Calculations on TiSnS4 (space group #156) with SevenNet-0+D3(BJ) (machine-learned potential) yield a lowest optical phonon at the zone centre (negative if imaginary) of 28.34 cm⁻¹.
With DFT (PBEsol), we obtain for Sb (space group #221) a mean Fermi velocity of 16.09 10⁵ m/s.
Calculations on ScNbS4 (space group #119) (at p = 3 GPa) with MACE-MPA-0 (machine-learned potential) yield a volume of 21.1 Å³/atom.
Calculations on La2YLuO6 (space group #156) (-2.25% biaxial strain parallel to (0001)) with DFT (PBEsol) yield a volume of 14.1 Å³/atom.
With DFT (PBE), we obtain for CdHg2Te3 (space group #5) (ε_[100] = +1.5%, uniaxial) a calculated band gap of 0.78 eV.
Calculations on ZnSnGe2O4 (space group #107) with DFT-LDA (remark: doubtful: it includes the strain energy of another functional's geometry) yield an energy of formation of -1.39 eV/atom.
With DFT (PBE), we obtain for Cd4Zn2Se3Te3 (space group #8) a lattice constant a of 16.39 Å, a lattice constant b of 4.413 Å, a lattice constant c of 10.59 Å, a density of 5.407 g/cm³, a mean distance to the nearest neighbour of 2.630 Å and a β of the conventional cell of 105.8 °.
Calculations on BaSrZr2O6 (space group #63) (biaxially strained by +1.6% in the (001) plane, cell otherwise fixed) with HSE06@PBE yield a calculated smallest direct gap of 5.224 eV.
Calculations on WMoS4 (space group #187) (+2% biaxial strain parallel to (0001)) with PET-OMAD-S+D3(BJ) (machine-learned potential) yield a volume of 16.9 Å³/atom.
With PET-OMat-S (machine-learned potential), we obtain for LiNd2AgSb4 (space group #115) an energy of formation of -0.78 eV/atom.
Calculations on SnSi3O8 (space group C2) with DFT (PBE) yield a mean distance from the Sn site to its 4 nearest neighbours of 1.957 Å.
With DFT (PBEsol), we obtain for Ti3TaCo8 (space group #160) a calculated band gap of 0.00 eV.